First-principles data

Ca1 Ga2 Mg2 N4 [Cm, no. 8] | DFT-r2SCAN | hole mass (along b): 1.3 m_e | hole mass (at 12° from the normal to the bc plane): 2.6 m_e | hole mass (at 12° from c): 4.6 m_e
O6 Pd1 Sr2 Te1 [C2/m, no. 12] | DFT-r2SCAN | hole mass (along b): 1.7 m_e | hole mass (along c): 2.6 m_e
ordered TlSn0.5Ge0.5Cl3 [Cm, no. 8] | r2SCAN+rVV10 | hole mass (at 7° from c): 0.70 m_e | hole mass (along b): 1.2 m_e | hole mass (at 7° from the normal to the bc plane): 8.0 m_e
Am1 O8 Rb3 V2 [P-3m1, no. 164] | DFT-r2SCAN | hole mass (in the ab plane): 4.5 m_e
Ca1 Ir1 O6 Pu1 [P-31c, no. 163] | DFT-r2SCAN | hole mass (in the ab plane): 0.90 m_e
Sr3Mn2ZrO9 [P-3m1] | r2SCAN+U | hole mass (in the ab plane): 2.1 m_e | hole mass (along c): 2.2 m_e
Ca4 Mn2 O7 [Cmce, no. 64] | r2SCAN+U | hole mass (along c): 0.85 m_e | hole mass (along b): 1.8 m_e
In2 Mg2 S4 Se1 [P-3m1, no. 164] | r2SCAN+rVV10 | hole mass (in the ab plane): 1.1 m_e
AcSnSbO6 [P-31c] | DFT-r2SCAN | hole mass (in the ab plane): 3.0 m_e | hole mass (along c): 3.1 m_e
Rh1 Sn1 Te1 [P21/c, no. 14] | DFT-r2SCAN | hole mass (at 12° from the normal to the bc plane): 0.17 m_e | hole mass (across that direction): 0.48 m_e
Bi4 Mg1 O9 [P2/c, no. 13] | DFT-r2SCAN | hole mass (along b): 1.8 m_e | hole mass (at 11° from a): 2.1 m_e | hole mass (at 11° from the normal to the ab plane): 9.6 m_e
K3 Na1 O7 V2 [C2/m, no. 12] | DFT-r2SCAN | hole mass (at 5° from [10−1]): 3.0 m_e | hole mass (along b): 3.7 m_e | hole mass (at 26° from the normal to the ab plane): 23 m_e
NiAu2(NH3)2(CN)4 [C2/c, no. 15] | r2SCAN+rVV10 | hole mass (along c): 0.15 m_e | hole mass (normal to the bc plane): 11 m_e | hole mass (along b): 27 m_e
ordered AgTe0.5Se0.5S [Cc, no. 9] | DFT-r2SCAN | hole mass (along b): 0.76 m_e | hole mass (at 15° from [10−1]): 1.4 m_e | hole mass (at 5° from [101]): 3.3 m_e
C4H5CuN2S3 [P21/c, no. 14] | r2SCAN+rVV10 | hole mass (at 9° from a): 0.70 m_e | hole mass (along b): 3.1 m_e | hole mass (at 9° from the normal to the ab plane): 5.4 m_e
HfGeSe6 [C2/m] | r2SCAN+rVV10 | hole mass (at 17° from c): 0.27 m_e | hole mass (along b): 0.46 m_e | hole mass (at 17° from the normal to the bc plane): 3.8 m_e
Ba1 Ir1 Ni1 O6 [P312, no. 149] | r2SCAN+U | hole mass (in the ab plane): 22 m_e | hole mass (along c): 11 m_e
Mo1 O6 P1 Tl1 [Fddd, no. 70] | DFT-r2SCAN | hole mass (along b): 4.3 m_e | hole mass (along a): 4.5 m_e | hole mass (along c): 9.0 m_e
CoMn2SiO4 [Cm] | r2SCAN+U | hole mass (along b): 1.4 m_e | hole mass (at 7° from a): 7.8 m_e | hole mass (at 7° from the normal to the ab plane): 19 m_e
As2 Fe1 O6 Sr2 [C2/m, no. 12] | r2SCAN+U | hole mass (along b): 6.1 m_e | hole mass (along c): 40 m_e
CsCdCmTe3 [Cmcm, no. 63] | r2SCAN+rVV10 | hole mass (along a): 0.26 m_e | hole mass (along c): 1.8 m_e | hole mass (along b): 2.3 m_e
O4 Po1 Sr2 [Pbam, no. 55] | DFT-r2SCAN | hole mass (along b): 1.1 m_e | hole mass (along a): 3.6 m_e | hole mass (along c): 4.6 m_e
Ca2 Li2 O13 Si5 [P-1, no. 2] | DFT-r2SCAN | hole mass (at 7° from a): 14 m_e | hole mass (at 7° from b): 42 m_e
Ag1 Br6 Cs1 Se1 [P312, no. 149] | r2SCAN+rVV10 | hole mass (in the ab plane): 6.9 m_e | hole mass (along c): 29 m_e